DFT results

* orthorhombic SnHfO4 (space group No. 65), (100) surface plane, film 13.4 angstroms in thickness: rSCAN CBM depth below vacuum 5.9 eV
* Ta5NbN3 (space group Cm), O substituting for N (site 2 of 2), 1 in 9: r2SCAN a-axis lattice constant 5.278 Å, lattice constant b 9.175 Å, lattice parameter c 4.956 Å, average nearest-neighbor distance at the 6-coordinate dopant site 2.169 Å, ΔV/V (per-atom volumes) 0.179 %
* Mg2CaSb2, (0001) film, ~8 Å thick, outermost Mg replaced by Zn: PBE CBM depth below vacuum 4.8 eV
* zinc blende SiGe (space group No. 216), (110) surface plane, H-terminated 15.9 Å slab: PBEsol (remark: doubtful: it includes the strain energy of another functional's geometry) γ (relative to bulk and molecular H2) 0.301 J m⁻²
* tetragonal TlInTe2 (space group I4/mcm), Hg substituting for Tl, 1 in 8: PBE (remark: doubtful) net magnetic moment of the simulation cell (spin only) 0.493 Bohr magnetons, maximum spin magnetic moment on a single atom 0.071 Bohr magnetons
* tetragonal PtSi4 (space group No. 125), (101) surface plane, film 5.4 angstroms in thickness: PBE E_surf 0.8 J m⁻²
* α-VSr2O4 (space group No. 139): r2SCAN a-axis lattice constant 3.793 Å, lattice parameter c 12.71 Å, calculated density 5.271 g cm⁻³, average distance from each atom to its closest neighbor 2.096 Å, shortest interatomic distance 1.897 Å; vs experiment: a = 3.837, c = 12.576 Å (K2NiF4 type, powder, X-ray and neutron diffraction)
* LiNi2Sn (space group Fm-3m), (110) surface, 4.2 Å film: PBE workfunction 3.8 eV
* monoclinic As2Te3 (space group No. 12), sheet, 4-layer: PBEsol+D3 CBM depth below vacuum 4.3 eV
* orthorhombic Ta2AsP (space group No. 44), (010) surface plane, film 10.2 angstroms in thickness: LDA workfunction 4.9 eV
* rhombohedral Al2PSb (space group No. 160): PBE calculated bandgap energy 0.4 eV
* rhombohedral Mo3W (space group No. 166): PBEsol a-axis lattice constant 8.871 Å, lattice parameter c 2.720 Å
* cuprite (Cu2O), Ni_Cu defect, on 1 of 16 sublattice sites: r2SCAN substitutional energy 0.4 eV
* triclinic Al2PO5 (space group No. 2): r2SCAN cell volume per atom 10 Å3/atom
* monoclinic Nb2Ta3C5 (space group No. 8): LAK mean density of states in a window of roughly ±0.4 eV centred on E_F 0.700 states/eV per atom
* tetragonal YSe (space group No. 139), Cl_Se defect, -2.4% biaxial strain in the (001) plane, 1/16 doping: r2SCAN mean density of states in a window of roughly ±0.4 eV centred on E_F 0.471 states/eV per atom